DFT results

LuHBrI [#164], P-3m1 order with 15% unlike pairs | DFT (LDA) (remark: doubtful: it includes the strain energy of another functional's geometry) | configurational energy relative to the ordered P-3m1 structure containing 10% unlike pairs: 0.754 meV/atom